Simulation summary

LaAg3SnO5 in P21; r²SCAN+rVV10; theoretical lowest direct bandgap 0.87 eV
NbTe<sub>2</sub> in P6<sub>3</sub>/mmc; r²SCAN+rVV10; bulk modulus K 34 GPa